Simulation summary

Bi₅SbTe₉ [No. 8], 2D form, layer count 2 | PBE+D3(BJ) | VBM depth below vacuum 4.90 eV
Bi₂Te₂Se, 2D form | PBEsol (remark: doubtful) | VBM depth below vacuum 5.87 eV
Fe2P-type Pt₂Ge [No. 189] | r2SCAN | N(E) within ~0.4 eV of EF 0.223 states/eV per atom
MoWSe₂Te₂ [No. 6] | LDA (remark: doubtful: the average over energy may be far from the value at the Fermi level itself, and can even change the other way) | N(E) within ~0.4 eV of EF 0.310 states/eV per atom